Simulation summary

Within ωB97X-D3(BJ), gaseous SF2Cl⁻ (singlet, anion of: chlorodifluorosulfur) is found to have a ZPE correction of 0.144 eV.
gaseous ZnHI (name: hydridoiodozinc) was studied in ωB97X-D3(BJ), where its ZPE correction equals 0.192 eV.
Within ωB97X-D3(BJ), gaseous Ru(PF3)3 (name: tris(trifluorophosphine)ruthenium) (remark: a ground state's spin is unsure) is found to have a ZPE correction of 0.892 eV.
Within ωB97X-D3(BJ), gaseous Te(OH)(OMe)⁺ (doublet, cation of: hydroxo(methoxo)tellurium) is found to have a ZPE correction of 1.496 eV, a lowest vibrational frequency in the harmonic approximation of 52 cm-1 and a highest harmonic frequency of 3796 cm-1.
gaseous TeO2F (name: fluorodioxotellurium) was studied in ωB97X-D3(BJ), where its ZPE correction equals 0.173 eV.
Within ωB97X-D3(BJ), gaseous SbO2(OH)⁺ (doublet, cation of: hydroxodioxoantimony) is found to have a ZPE correction of 0.488 eV, a lowest vibrational frequency in the harmonic approximation of 147 cm-1 and a highest harmonic frequency of 3735 cm-1.
Within ωB97X-D3(BJ), gaseous Sn(NMe2)4 (name: tetrakis(dimethylamido)tin (TDMASn)) is found to have a ZPE correction of 8.953 eV.
gaseous NbEtF4 (name: ethyltetrafluoroniobium) was studied in ωB97X-D3(BJ), where its ZPE correction equals 2.026 eV.
gaseous IrOF3 (name: trifluorooxoiridium) was studied in ωB97X-D3(BJ), where its ZPE correction equals 0.270 eV, its lowest vibrational frequency in the harmonic approximation equals 64 cm-1 and its highest harmonic frequency equals 1135 cm-1.
Within ωB97X-D3(BJ), gaseous MoCl4(OMe)⁺ (singlet, cation of: tetrachloro(methoxo)molybdenum) is found to have a ZPE correction of 1.329 eV.
Within ωB97X-D3(BJ), gaseous NO2⁻ (singlet, anion of: nitrogen dioxide) is found to have a ZPE correction of 0.222 eV.
Within ωB97X-D3(BJ), gaseous P(O)H (name: hydridooxophosphorus) is found to have a ZPE correction of 0.277 eV.
Within ωB97X-D3(BJ), gaseous Ni(vtms)(CO)2⁻ (doublet, anion of: dicarbonyl(vinyltrimethylsilane)nickel) is found to have a ZPE correction of 4.629 eV.
gaseous MePO3H2⁺ (doublet, cation of: methylphosphonic acid) was studied in ωB97X-D3(BJ), where its ZPE correction equals 1.927 eV.
Within ωB97X-D3(BJ), gaseous SiCpF2⁺ (singlet, rearranged, cation of: (cyclopentadienyl)difluorosilicon) is found to have a ZPE correction of 2.485 eV.
Within ωB97X-D3(BJ), gaseous FeH2⁺ (quartet, rearranged, cation of: iron dihydride) is found to have a ZPE correction of 0.368 eV.